{"formula": "gaseous cyclo[CH2CH2CH2CH2CH2CH2CHCH]", "xc": "PBE0-D3(BJ)", "shortest C-H distance [Å]": 1.090, "longest C-H distance [Å]": 1.10, "shortest C-C distance [Å]": 1.330, "longest C-C distance [Å]": 1.54}
{"formula": "gaseous HN(CH3)2", "xc": "PBE0-D3(BJ)", "shortest C-H distance [Å]": 1.090, "longest C-H distance [Å]": 1.10, "C-N distance [Å]": 1.45, "N-H distance [Å]": 1.01}
{"formula": "gaseous CH2Br2⁻", "case": "doublet, in loosely held pieces, anion of: dibromomethane", "xc": "ωB97X-D3(BJ)", "shortest C-H distance [Å]": 1.089, "shortest C-Br distance [Å]": 1.862}
{"formula": "gaseous EtSH⁻", "case": "doublet, in loosely held pieces, anion of: ethanethiol", "xc": "ωB97X-D3(BJ)", "remark": "the ion is at best metastable", "shortest C-H distance [Å]": 1.084, "C-C distance [Å]": 1.487, "shortest S-H distance [Å]": 1.343}
{"formula": "gaseous dmamp⁺", "case": "singlet, rearranged, cation of: 1-dimethylamino-2-methyl-2-propoxyl radical", "xc": "ωB97X-D3(BJ)", "shortest C-H distance [Å]": 1.092, "shortest C-N distance [Å]": 1.273, "shortest C-C distance [Å]": 1.530, "shortest C-O distance [Å]": 1.430}